According to PBEsol + transition-state theory with r2SCAN vibrations, LuSi (space group Cmcm) (stoichiometric crystal) (remark: the same calculation in r2SCAN missed its lab check on diffusion in compounds; a lower path may exist) has a Arrhenius activation energy at 300 °C of the net-transport (not tracer) diffusivity of Lu (along a) of 4.51 eV, a log10 of the net-transport (not tracer) diffusivity of Lu in cm²/s at 100 °C (along a) of -61.7, a log10 of the net-transport (not tracer) diffusivity of Lu in cm²/s at 300 °C (along a) of -40.4 and a log10 of the net-transport (not tracer) diffusivity of Lu in cm²/s at 400 °C (along a) of -34.5.